DFT results

Formula, Case, Theory, Remark, Result
bare tungsten(110), "WF6 adsorbed on a full inhibitor layer of bis(dimethylamino)dimethylsilane (bound by SiMe2(NMe2)2 → SiC4H12N* + C2H6N*; 1.3 per nm²), less one molecule per cell,, 1.48 nm² supercell, gas pressure 10 Pa", transition-state theory on optB88-vdW//r2SCAN+rVV10, not checked against measurements; with estimated vibrations, "log10 θeq of the intact molecule at 400 °C, neglecting reactions 0.0"
"amorphous Al2O3 with 7.2 OH per nm², carrying the product of O-H* + MoO2Br2 → O-MoO2Br* + HBr", "H2 adsorbed, 1.11 nm² cell, gas at 10 Pa", transition-state theory on ωB97M-V//r2SCAN+rVV10, not checked against measurements; one patch of a glass that a learned potential made; the slab has a lower form, "log10 θeq of the intact molecule at 250 °C, neglecting reactions -7.6"